ordered Sr0.5Ca0.5Ag2 (No. 44) by DFT (r2SCAN) => hyperbolic window width 0.00 eV, mean imaginary dielectric constant ε₂ due to interband transitions at wavelengths of 800 to 2500 nm 27
PdSrGe (No. 14) by DFT (r2SCAN) => hyperbolic window width 0.00 eV, mean imaginary dielectric constant ε₂ due to interband transitions at wavelengths of 800 to 2500 nm 28
TlRuMgTh2 (No. 11) by DFT (r2SCAN) => hyperbolic window width 0.00 eV, mean imaginary dielectric constant ε₂ due to interband transitions at wavelengths of 800 to 2500 nm 46
In4Mg5 (No. 139) by DFT (r2SCAN) => hyperbolic window width 0.00 eV, mean imaginary dielectric constant ε₂ due to interband transitions at wavelengths of 800 to 2500 nm 67
Au2Pd8Se (No. 44) by DFT (r2SCAN) => hyperbolic window width 0.00 eV, mean imaginary dielectric constant ε₂ due to interband transitions at wavelengths of 800 to 2500 nm 54
Au6SrSi2 (No. 123) by DFT (r2SCAN) => hyperbolic window width 0.00 eV, mean imaginary dielectric constant ε₂ due to interband transitions at wavelengths of 800 to 2500 nm 32
Ni3Zn2Al (P4/mmm) by DFT (r2SCAN) => hyperbolic window width 0.00 eV, mean imaginary dielectric constant ε₂ due to interband transitions at wavelengths of 800 to 2500 nm 18
Pd2NiMg2Sc5 (No. 127) by DFT (r2SCAN) => hyperbolic window width 0.00 eV, mean imaginary dielectric constant ε₂ due to interband transitions at wavelengths of 800 to 2500 nm 38
SnGa4Zn2 (No. 12) by DFT (r2SCAN) => hyperbolic window width 0.00 eV, mean imaginary dielectric constant ε₂ due to interband transitions at wavelengths of 800 to 2500 nm 108
GaCuHf (No. 186) by DFT (r2SCAN) => hyperbolic window width 0.01 eV, mean imaginary dielectric constant ε₂ due to interband transitions at wavelengths of 800 to 2500 nm 23
HfMgSc2 (No. 123) by DFT (r2SCAN) => hyperbolic window width 0.00 eV, mean imaginary dielectric constant ε₂ due to interband transitions at wavelengths of 800 to 2500 nm 38
V5W4Al (P4/mmm) by DFT (r2SCAN) => hyperbolic window width 0.00 eV, mean imaginary dielectric constant ε₂ due to interband transitions at wavelengths of 800 to 2500 nm 64
Ca5PdAg2 (Pbam) by DFT (r2SCAN) => hyperbolic window width 0.00 eV, mean imaginary dielectric constant ε₂ due to interband transitions at wavelengths of 800 to 2500 nm 37
RuLa3Ca2 (No. 71) by DFT (r2SCAN) => hyperbolic window width 0.00 eV, mean imaginary dielectric constant ε₂ due to interband transitions at wavelengths of 800 to 2500 nm 36
In6Pd6Sr (No. 71) by DFT (r2SCAN) => hyperbolic window width 0.00 eV, mean imaginary dielectric constant ε₂ due to interband transitions at wavelengths of 800 to 2500 nm 39
AuRh5Zr6 (No. 71) by DFT (r2SCAN) => hyperbolic window width 0.00 eV, mean imaginary dielectric constant ε₂ due to interband transitions at wavelengths of 800 to 2500 nm 41